| compound | symmetry | theory | imaginary part of the interband dielectric function at 3 eV | imaginary part of the interband dielectric function at 5 eV |
|---|---|---|---|---|
| Zr2AuAl | Pmmm | r²SCAN | 13 | 8.8 |